{"formula": "LaIr2GeSi", "sg": "I4mm", "case": "(100) surface, 12.4 Å film", "xc": "vdW-DF3-opt2", "density of states within about 0.2 eV of the Fermi energy [states/eV per atom]": 0.435}
{"formula": "ScRu3Sn2", "sg": "#164", "xc": "MACE-MPA-0 (machine-learned potential)", "K0 [GPa]": 182}